First-principles data

SF4 on the 0.25 ML hcp-O (2×2) precovered Ru(0001) surface, coverage 0.99 × 10¹⁴ cm⁻², molecular state
functional: rev-vdW-DF2
remark: at best metastable, as a reacted form is lower in r2SCAN+rVV10; a bond of the surface opens
minimum S-Ru distance between adsorbate S and surface Ru: 2.37 Å